Calculated properties

NiIr2O5 [Cc] by r2SCAN+U => heat of formation -0.95 eV atom⁻¹
KCdAs [Pnma] by DFT (r2SCAN) => net spin moment 0.00 μB per atom